{"compound": "low-density a-InGaZnO4 (ρ = 5.24 g/cm³)", "system": "O atom (neighbours Ga at 1.84 Å (which has 4 O), Zn at 1.88 Å (3 O), In at 2.15 Å (5 O); 2.98 Å from the defect) at an O vacancy (charge +2; the missing O was bonded to 1 In, 1 Ga and 1 Zn; nearest metals In at 2.2 Å, Zn at 2.2 Å, Ga at 2.8 Å, Zn at 3.1 Å and In at 3.5 Å)", "method": "r²SCAN", "remark": "not checked against measurements; a learned potential made the glass; includes a lasting rearrangement of the glass; without the cell's charged background, about 0.2 eV higher per unit of positive charge; with the core hole its sign may differ", "initial-state O 1s core-level binding energy shift relative to the O average in the defect-free film [eV]": 0.34, "initial-state O 1s core-level binding energy shift relative to the same atom in the defect-free structure [eV]": 0.51}